MgZr2Ga9 (space group P4/mmm) / r2SCAN / plasma frequency 5.90 eV / rms Fermi velocity 7.68 ×10⁵ m/s / resistivity times mean free path 11.9 ×10⁻¹⁶ Ω m² / lowest plasma frequency 5.71 eV / highest plasma frequency 5.99 eV / resistivity times mean free path along best axis 11.4 ×10⁻¹⁶ Ω m²
orthorhombic K2IrCl5·H2O (space group Pnma) / r2SCAN / bulk over shear modulus 2.11 / longitudinal sound speed 2.97 km/s / transverse sound speed 1.60 km/s / mean sound speed 1.78 km/s / Debye temperature 192 K / minimum lattice thermal conductivity 0.45 W/(m K)
Ag2HfSn (space group P4/mmm) / r2SCAN / elastic constant (C11) 149 GPa / elastic constant (C12) 122 GPa / elastic constant (C13) 77.9 GPa / elastic constant (C33) 126 GPa / elastic constant (C44) 44.0 GPa / elastic constant (C66) 87.2 GPa
hexagonal TmZn3P3 (space group P6_3/mmc) / r2SCAN shifted to the HSE06 gap / refractive index at 589 nm (across c) 3.89 / refractive index at 589 nm (along c) 3.92